[PET-MAD-S 1.6 (machine-learned potential)] Hg2MgSe2Te (space group #119): average volume per atom = 30.4 Å³ per atom